First-principles data

first transition state in the aqueous cleavage of the Si-C bond of Si(OH)3-C2H5 (a cluster model of a low-k film, as made or after a plasma) by F⁻, 3 further explicit waters, etchant at 1 mol/L, associative path; at this point: Si-F forms / ωB97M-V/SMD//B3LYP-D4 / Si-C Wiberg bond order (bond to the leaving group) 0.76 / IAO-derived charge of the silicon center 1.81 e / IAO partial charge of the leaving carbon atom -0.73 e / bond order (Wiberg) of the nascent Si–F bond 0.20